With r²SCAN on HSE06 geometries, we obtain for a magnesium-for-aluminum substitution adjacent to a magnesium-for-aluminum substitution in aluminium nitride (AlN) (charge +1, spin 3/2, about C1 symmetry, nucleus: Al with 4 N at 1.86 to 1.91 Å, 3.74 Å from the atom with the most spin) (remark: the isotropic part lacks core polarization) a ²⁷Al Fermi contact coupling A_iso of -9.01 MHz and an axial part b of the aluminum-27 hyperfine interaction (A∥ = A_iso + 2b) of 0.49 MHz.